## α-cristobalite SiO2(101) with 4.9 single silanols per nm², band of the antisymmetric N-C stretch of CH3 bonded to N (mixed with the rock of CH3 bonded to N; 2 modes per cell) at the reacting site after the step O-SiMe3* + Sn(NMe2)4 → O-Sn(NMe2)3* + SiMe3(NMe2) (earlier: SiMe3(NMe2) binds at O-H and loses NMe2 as HNMe2), 1.6 nm² cell
rev-vdW-DF2 results
remark: not checked against measurements; the product may have lower forms
IR intensity per cell with the field normal to the surface: 79 km/mol